1. LiSn2As2 [R-3m]: HSE06+D3 formation energy per atom -0.31 eV atom⁻¹
2. RhSn2 [I4/mcm]: revPBE+D3 formation energy per atom -0.46 eV atom⁻¹
3. CaC2-type LuC2 [I4/mmm]: B3LYP formation energy per atom -0.25 eV atom⁻¹ [experiment: formation enthalpy -117 kJ/mol, or -0.404 eV/atom (298 K)]
4. Ni3B [Pnma]: HSE06+D3 formation energy per atom -0.20 eV atom⁻¹ [experiment: formation enthalpy -88.9 kJ/mol, or -0.23 eV/atom (orthorhombic, 298 K)]